DFT results

Task: estimate the r²SCAN result for Mo on the Ti site (MoTi) in L12 TiIr<sub>3</sub> (Pm-3m, #221) (1 in 8).
Answer: density of states within about 0.4 eV of the Fermi level 0.624 states/eV per atom

Q: What does r2SCAN+SOC give for Ga1 Zr2 (P6<sub>3</sub>/mmc, #194)?
A: The density of states within about 0.4 eV of the Fermi level is 0.878 states/eV per atom.

Q: What does GGA-PBEsol give for the neutral Ge self-interstitial (Ge<sub>i</sub>) in Ca1 Ge2 Pd1 Ru1 (I-4m2, #119) (25-atom cell)?
A: The density of states within about 0.4 eV of the Fermi level is 0.458 states/eV per atom.

Task: estimate the GGA-PBEsol result for Ni on the Cu site (NiCu) in Ag1 Cu1 In4 (Fmmm, #69) (1 in 4).
Answer: density of states within about 0.4 eV of the Fermi level 0.382 states/eV per atom

Task: estimate the GGA-PBEsol result for Ge on the P site (GeP) in In3 P1 Sb2 (P-3m1, #164) (1 in 4).
Answer: density of states within about 0.4 eV of the Fermi level 0.508 states/eV per atom

Task: estimate the GGA-PBEsol result for Ti5V3O16 (P1).
Answer: density of states within about 0.4 eV of the Fermi level 0.283 states/eV per atom, spin polarisation near the Fermi level 77.54 %, largest spin moment on one atom 0.914 μB and energy of mixing from TiO2 and VO2 in the Pbca structure 17.09 meV/atom

Task: estimate the r²SCAN result for Au on the Mg site (AuMg) in In1 Mg1 Rh4 Zn2 (P4/mmm, #123) (1 in 4).
Answer: density of states within about 0.4 eV of the Fermi level 0.496 states/eV per atom

Task: estimate the r²SCAN result for a neutral Sc vacancy (next to 3 Ag, 1 Cu, 4 Pt and 6 Sc) in Sc4Pt2AgCu (R-3m) (32-atom cell).
Answer: density of states within about 0.4 eV of the Fermi level 0.652 states/eV per atom

Task: estimate the GGA-PBEsol result for Mo on the Nb site (MoNb) (3-fold site) in C3 Hf1 Nb2 W1 (R3m, #160) (1 in 14).
Answer: density of states within about 0.4 eV of the Fermi level 0.345 states/eV per atom

Q: What does GGA-PBEsol give for a neutral Mn vacancy in ScMnPt2 (P4/mmm) (32-atom cell)?
A: The density of states within about 0.4 eV of the Fermi level is 0.471 states/eV per atom, the spin polarisation near the Fermi level is -69.41 %, the net spin moment of the cell is 27.72 μB and the largest spin moment on one atom is 3.829 μB.

Q: What does GGA-PBEsol give for Co6 Rh1 (I4/mmm, #139)?
A: The density of states within about 0.4 eV of the Fermi level is 1.258 states/eV per atom, the spin polarisation near the Fermi level is -42.61 % and the largest spin moment on one atom is 1.699 μB.

Q: What does GGA-PBEsol give for S on the O site (SO) (6-fold site) in orthorhombic La<sub>2</sub>CoO<sub>4</sub> (Cmce, #64) (1 in 16) (remark: doubtful)?
A: The density of states within about 0.4 eV of the Fermi level is 0.336 states/eV per atom, the spin polarisation near the Fermi level is -48.62 % and the net spin moment of the cell is 5.801 μB.

Task: estimate the GGA-PBEsol result for Ga3 Sr2 (Fdd2, #43).
Answer: density of states within about 0.4 eV of the Fermi level 0.538 states/eV per atom

Task: estimate the HISS result for Y3Zn (P4/mmm).
Answer: density of states within about 0.4 eV of the Fermi level 0.917 states/eV per atom

Task: estimate the HSE result for a neutral missing Ni atom (VNi) in Al3 Hf2 Ni1 (P6<sub>3</sub>/mmc, #194) (36-atom cell).
Answer: density of states within about 0.4 eV of the Fermi level 0.632 states/eV per atom

Q: What does TM give for Zn on the Pd site (ZnPd) (site 2 of 4) in Hf2 Mg1 Pd9 (P4/mmm, #123) (1 in 18)?
A: The density of states within about 0.4 eV of the Fermi level is 0.310 states/eV per atom.

Task: estimate the r2SCAN+rVV10 result for Ba4 La1 O12 Ru3 (R-3m, #166) (remark: not the ground state).
Answer: density of states within about 0.4 eV of the Fermi level 0.257 states/eV per atom, spin polarisation near the Fermi level -89.85 % and largest spin moment on one atom 1.163 μB

Task: estimate the r²SCAN result for Ta on the Pt site (TaPt) in FeSi-type PtAl (1 in 32).
Answer: density of states within about 0.4 eV of the Fermi level 0.216 states/eV per atom

Task: estimate the r²SCAN result for a neutral missing Fe atom (VFe) in C1 Fe3 Mg1 (Pm-3m, #221) (35-atom cell).
Answer: density of states within about 0.4 eV of the Fermi level 0.716 states/eV per atom, spin polarisation near the Fermi level -54.11 %, net spin moment of the cell 47.18 μB and largest spin moment on one atom 2.532 μB

Q: What does HSEsol give for Al1 Hf1 O6 Sr2 (Fm-3m, #225)?
A: The density of states within about 0.4 eV of the Fermi level is 0.368 states/eV per atom.

Q: What does HSE give for a neutral Ag-on-Mg antisite defect (AgMg) in Ag1 Mg2 Y1 (Cmcm, #63) (32-atom cell)?
A: The density of states within about 0.4 eV of the Fermi level is 0.509 states/eV per atom.

Task: estimate the GGA-PBEsol result for Au3 Pd1 (Pmm2, #25).
Answer: density of states within about 0.4 eV of the Fermi level 0.385 states/eV per atom

Task: estimate the r²SCAN result for a neutral Ni-on-S antisite (4-fold site) in Ni4AuS8 (F-43m) (26-atom cell).
Answer: density of states within about 0.4 eV of the Fermi level 0.488 states/eV per atom

Q: What does GGA-PBEsol give for C3 Nb1 Ta3 W2 (P3m1, #156)?
A: The density of states within about 0.4 eV of the Fermi level is 0.370 states/eV per atom.

Q: What does LDA give for Sb on the Sn site (SbSn) in Si1 Sn2 Ti3 Zr3 (P-62m, #189) (16.7% Sb)?
A: The density of states within about 0.4 eV of the Fermi level is 0.641 states/eV per atom.

Task: estimate the HSE result for Co6 Ir5 Ni1 W4 (Pmm2, #25) (middle pair).
Answer: density of states within about 0.4 eV of the Fermi level 0.357 states/eV per atom, spin polarisation near the Fermi level 28.67 % and largest spin moment on one atom 1.896 μB

Task: estimate the BEEF-vdW result for Pt on the Pd site (PtPd) in Ag1 Pd1 Sc1 (I4mm, #107) (1 in 9).
Answer: density of states within about 0.4 eV of the Fermi level 0.548 states/eV per atom

Task: estimate the LDA result for Mg2 N1 Sr6 (Fm-3m, #225).
Answer: density of states within about 0.4 eV of the Fermi level 0.975 states/eV per atom

Q: What does r²SCAN give for Ni5Sn (R32)?
A: The density of states within about 0.4 eV of the Fermi level is 1.121 states/eV per atom, the spin polarisation near the Fermi level is -48.72 % and the largest spin moment on one atom is 0.532 μB.

Q: What does r²SCAN give for C2 Ga2 Mo1 Ta3 (P3m1, #156)?
A: The density of states within about 0.4 eV of the Fermi level is 0.390 states/eV per atom.

Task: estimate the MS1 result for Cd on the Mg site (CdMg) (next to 4 Mg and 12 Zn) in Mg3 Ti1 Zn8 (P3m1, #156) (1 in 9).
Answer: density of states within about 0.4 eV of the Fermi level 0.458 states/eV per atom

Q: What does r²SCAN give for Fe2 Mn2 Ni3 (R3m, #160)?
A: The density of states within about 0.4 eV of the Fermi level is 0.759 states/eV per atom, the spin polarisation near the Fermi level is -54.15 % and the largest spin moment on one atom is 3.575 μB.